{"compound": "baddeleyite-type TiO2 with 3 Hf for Ti in 8 formula units", "system": "stress-free P1 structure, one SQS configuration", "method": "r2SCAN+rVV10", "remark": "not checked against measurements; the baddeleyite-type cell's phonons weren't tested", "shortest lattice constant [Å]": 4.918, "middle lattice constant [Å]": 4.981, "longest lattice constant [Å]": 5.144, "volume per formula unit [Å³]": 31.07, "largest displacement from an ideal site [Å]": 0.14}
{"compound": "Sn-doped brookite TiO2 (4 Sn on Ti sites per 8 f.u.)", "system": "stress-free P1 structure, one SQS configuration", "method": "r2SCAN+rVV10", "remark": "not checked against measurements; the brookite cell's phonons weren't tested", "shortest lattice constant [Å]": 5.306, "middle lattice constant [Å]": 5.575, "longest lattice constant [Å]": 9.425, "volume per formula unit [Å³]": 34.84, "largest displacement from an ideal site [Å]": 0.17}
{"compound": "4H-type YAlO3", "system": "relaxed to zero stress, P31c symmetry", "method": "r2SCAN+rVV10", "remark": "not checked against measurements; the 4H hexagonal cell's phonons weren't tested", "shortest lattice constant [Å]": 5.267, "middle lattice constant [Å]": 5.267, "longest lattice constant [Å]": 8.970, "volume per formula unit [Å³]": 53.88, "largest displacement from an ideal site [Å]": 0.69}
{"compound": "α-PbO2-type TiO2 with 1 Zn for Ti and 2 Sb for Ti in 8 formula units", "system": "lowest arrangement found, stress-free, space group C2", "method": "r2SCAN+rVV10", "remark": "not checked against measurements; the α-PbO2-type cell's phonons weren't tested", "shortest lattice constant [Å]": 4.576, "middle lattice constant [Å]": 4.965, "longest lattice constant [Å]": 5.569, "volume per formula unit [Å³]": 31.63, "largest displacement from an ideal site [Å]": 0.15}
{"compound": "anatase TiO2:Al (4 Al replacing Ti, 2 O vacancies, 12-formula-unit cell)", "system": "stress-free P1 structure, one SQS configuration", "method": "r2SCAN+rVV10", "remark": "not checked against measurements", "shortest lattice constant [Å]": 3.476, "middle lattice constant [Å]": 3.796, "longest lattice constant [Å]": 10.014, "volume per formula unit [Å³]": 32.76, "largest displacement from an ideal site [Å]": 1.18}
{"compound": "anatase (TiO2)_8 containing 3 substitutional Ce at Ti positions", "system": "stress-free P1 structure, one SQS configuration", "method": "r2SCAN+rVV10", "remark": "not checked against measurements; the anatase cell is probably only metastable; the anatase cell is partly reconstructed; functionals give different forms of the anatase cell", "shortest lattice constant [Å]": 3.534, "middle lattice constant [Å]": 3.804, "longest lattice constant [Å]": 11.032, "volume per formula unit [Å³]": 36.38, "largest displacement from an ideal site [Å]": 1.59}
{"compound": "TiO2 (structure type α-PbO2) with Hf-for-Ti substitution at a level of 4 Hf per 8 f.u.", "system": "stress-free P1 structure, one SQS configuration", "method": "r2SCAN+rVV10", "remark": "not checked against measurements; the α-PbO2-type cell's phonons weren't tested", "shortest lattice constant [Å]": 4.737, "middle lattice constant [Å]": 5.036, "longest lattice constant [Å]": 5.575, "volume per formula unit [Å³]": 33.24, "largest displacement from an ideal site [Å]": 0.24}
{"compound": "baddeleyite-type TiO2 with 2 Zr for Ti in 8 formula units", "system": "stress-free P1 structure, one SQS configuration", "method": "r2SCAN+rVV10", "remark": "not checked against measurements; the baddeleyite-type cell's phonons weren't tested", "shortest lattice constant [Å]": 4.879, "middle lattice constant [Å]": 4.960, "longest lattice constant [Å]": 5.101, "volume per formula unit [Å³]": 30.45, "largest displacement from an ideal site [Å]": 0.12}
{"compound": "defective TiO2 (structure type α-PbO2) with 1 O missing and 2 Ti substituted by Sc in 16 f.u.", "system": "lowest-energy config. found, stress σ = 0, s.g. P1", "method": "r2SCAN+rVV10", "remark": "not checked against measurements; the α-PbO2-type cell's phonons weren't tested", "shortest lattice constant [Å]": 4.586, "middle lattice constant [Å]": 4.949, "longest lattice constant [Å]": 5.506, "volume per formula unit [Å³]": 31.24, "largest displacement from an ideal site [Å]": 0.35}
{"compound": "anatase-phase TiO2 with 1 Y substituted for Ti and 1 H inserted interstitially in a cell of 8 formula units", "system": "lowest-energy config. found, stress σ = 0, s.g. P1", "method": "r2SCAN+rVV10", "remark": "not checked against measurements", "shortest lattice constant [Å]": 3.770, "middle lattice constant [Å]": 3.806, "longest lattice constant [Å]": 10.080, "volume per formula unit [Å³]": 36.15, "largest displacement from an ideal site [Å]": 0.79}
{"compound": "16-formula-unit anatase TiO2 cell containing 1 Ba_Ti and 2 F_O", "system": "energetically most favorable arrangement found, stress-free cell (P-4m2)", "method": "r2SCAN+rVV10", "remark": "not checked against measurements", "shortest lattice constant [Å]": 3.776, "middle lattice constant [Å]": 3.776, "longest lattice constant [Å]": 10.151, "volume per formula unit [Å³]": 36.19, "largest displacement from an ideal site [Å]": 0.95}
{"compound": "α-PbO2-type TiO2 with 2 Sr for Ti and 2 O vacancies in 8 formula units", "system": "lowest-energy config. found, stress σ = 0, s.g. P1", "method": "r2SCAN+rVV10", "remark": "not checked against measurements; the α-PbO2-type cell is probably only metastable; the α-PbO2-type cell is partly reconstructed; the α-PbO2-type cell's phonons weren't tested", "shortest lattice constant [Å]": 4.677, "middle lattice constant [Å]": 5.171, "longest lattice constant [Å]": 5.859, "volume per formula unit [Å³]": 35.23, "largest displacement from an ideal site [Å]": 1.05}
{"compound": "V/N co-substituted TiO2 (α-PbO2 type, 8 f.u., 2 V replacing Ti and 2 N replacing O)", "system": "lowest-energy config. found, stress σ = 0, s.g. P21", "method": "r2SCAN+rVV10", "remark": "not checked against measurements; the α-PbO2-type cell's phonons weren't tested", "shortest lattice constant [Å]": 4.508, "middle lattice constant [Å]": 4.854, "longest lattice constant [Å]": 5.522, "volume per formula unit [Å³]": 30.20, "largest displacement from an ideal site [Å]": 0.13}
{"compound": "α-PbO2-type (TiO2)_12 cell with Zn occupying 2 and Ta occupying 4 of the Ti positions", "system": "energetically most favorable arrangement found, stress-free cell (P-1)", "method": "r2SCAN+rVV10", "remark": "not checked against measurements; the α-PbO2-type cell's phonons weren't tested", "shortest lattice constant [Å]": 4.614, "middle lattice constant [Å]": 4.983, "longest lattice constant [Å]": 5.591, "volume per formula unit [Å³]": 32.13, "largest displacement from an ideal site [Å]": 0.16}
{"compound": "Sn-doped brookite TiO2 (3 Sn on Ti sites per 8 f.u.)", "system": "stress-free P1 structure, one SQS configuration", "method": "r2SCAN+rVV10", "remark": "not checked against measurements; the brookite cell's phonons weren't tested", "shortest lattice constant [Å]": 5.269, "middle lattice constant [Å]": 5.544, "longest lattice constant [Å]": 9.348, "volume per formula unit [Å³]": 34.13, "largest displacement from an ideal site [Å]": 0.14}
{"compound": "wurtzite MgO with 4 Be for Mg in 16 formula units", "system": "stress-free P1 structure, one SQS configuration", "method": "r2SCAN+rVV10", "remark": "not checked against measurements; the wurtzite cell's phonons weren't tested", "shortest lattice constant [Å]": 3.128, "middle lattice constant [Å]": 3.167, "longest lattice constant [Å]": 4.810, "volume per formula unit [Å³]": 20.57, "largest displacement from an ideal site [Å]": 1.24}